DFT results

Within r2SCAN, with independent particles, BaRh2Ge2 in I4/mmm is found to have a 365 nm k value of the film of 2.35 and a real part of the film's complex refractive index at 365 nm of 2.05.

Within MPB, on r2SCAN with the gap of HSE06, YSc3O6 in P2_1/m is found to have a minimum wavelength for anomalous GVD in a waveguide of 563 nm.

Within r²SCAN, Sr3Pt3Si in Pmmn is found to have a magnetic moment per atom of 0.0 μB per atom.

Within DFT-LDA, TiWCu in P4/nmm is found to have a formation energy from the elements of -0.1 eV atom⁻¹.

Within r²SCAN, Sn(PO4)F in Pnma is found to have a κ-weighted median phonon MFP (r2SCAN, BTE, 300 K) of 20.0 nm, an average LTC at 300 K excluding isotope scattering, from r2SCAN Boltzmann transport calculations of 4.00 W/(m K) and a 4ph scattering rate Γ_4ph normalised by the total rate for heat-carrying modes at 300 K (BTE with r2SCAN force constants) of 26.0 %.

The (110) surface of YNi2Ga5 in Immm (no spin) was studied in r²SCAN, where its surface energy γ equals 1.3 J m-2.

Within r2SCAN+rVV10, LaNiIn4 in Cmcm is found to have a calculated density of 8.04 g/cm3, a formation energy ΔE_cp relative to the most competing phases of -22 meV atom⁻¹, an atomisation energy per atom of 3.79 eV atom⁻¹ and a Fermi-level density of states of 0.37 per eV per atom.

Within a photodiode's simulation (drift-diffusion, with HSE06's gap and AMSET on r2SCAN's bands), GeO2 in Pa-3 (remark: for evenly absorbed light, since the calculation absorbs none) is found to have a photodiode f_3dB of 10.14 GHz and a saturation current density J_sat of 5035.5 A/cm².